Computed values

SnTa₂O₆ (space group C2/m) by GW (G₀W₀@r2SCAN) => calculated band gap 3.98 eV
AgInF₄ (space group Cmmm) by DFT (r2SCAN) => electron effective mass along [100] 0.47 m₀, electron m* (∥ c) 0.47 m₀, effective electron mass in the b direction 0.59 m₀
CaAg2In5 (space group Immm) by DFT (r2SCAN) => reflection dip wavelength λ_dip 420 nm, reflectance R(λ_dip) 70 %
BaCu₂HfS₄ (space group I222) by DFT (r2SCAN) => ΔE_f -1.34 eV atom⁻¹
BaLaNi₁₀ (space group Pmmm) by DFT (r2SCAN) => main component V_zz of the EFG tensor at Ba 6.48 ×10²¹ V/m², (V_xx − V_yy)/V_zz at the Ba site 0.23, magnitude of e²qQ/h at the Ba site 37.0 MHz, highest-frequency Ba NQR line 18.7 MHz, main component V_zz of the EFG tensor at La 7.02 ×10²¹ V/m², (V_xx − V_yy)/V_zz at the La site 0.14
Hf₄AlGe₇ (space group I4̄m2) by DFT (r2SCAN) => g(E_F) 0.20 per eV per atom
Ca₂LaCu₉ (space group R3̄m) by DFT (r2SCAN) => reflectance (λ = 450 nm) 52 %, reflectance (λ = 550 nm) 60 %, reflectance (λ = 633 nm) 64 %, reflectance (λ = 650 nm) 66 %
Fe₂Co₂Ni₃ (space group C2/m) by DFT (r2SCAN) => mean Bader atomic volume of iron 10.5 Å³, mean Bader atomic volume of cobalt 11.3 Å³, mean Bader atomic volume of nickel 11.3 Å³